According to anisotropic Eliashberg theory in PBEsol, with spin-orbit coupling, TiTa2Nb2 (R-3m) has a superconducting temperature by anisotropic Eliashberg theory, with spin-orbit coupling of 13.6 K.

At the anisotropic Eliashberg theory in PBEsol, with spin-orbit coupling level, tetragonal WZnAl2 intermetallic (I4/mmm, no. 139) shows a superconducting temperature by anisotropic Eliashberg theory, with spin-orbit coupling of 0.0 K.

According to anisotropic Eliashberg theory in PBEsol, with spin-orbit coupling, hexagonal Sc6OsBi2 intermetallic (P-62m, no. 189) has a superconducting temperature by anisotropic Eliashberg theory, with spin-orbit coupling of 2.3 K.

At the anisotropic Eliashberg theory in PBEsol, with spin-orbit coupling level, PtAg3 (Pm-3m) shows a superconducting temperature by anisotropic Eliashberg theory, with spin-orbit coupling of 0.0 K.

According to anisotropic Eliashberg theory in PBEsol, with spin-orbit coupling, tetragonal niobium telluride Nb2Te (P4/nmm, no. 129) has a superconducting temperature by anisotropic Eliashberg theory, with spin-orbit coupling of 10.0 K.

According to anisotropic Eliashberg theory in PBEsol, with spin-orbit coupling, tetragonal lanthanum bismuth oxide La2BiO2 (I4/mmm, no. 139) has a superconducting temperature by anisotropic Eliashberg theory, with spin-orbit coupling of 0.3 K.

According to anisotropic Eliashberg theory in PBEsol, with spin-orbit coupling, tetragonal hafnium telluride Hf3Te2 (I4/mmm, no. 139) has a superconducting temperature by anisotropic Eliashberg theory, with spin-orbit coupling of 0.1 K.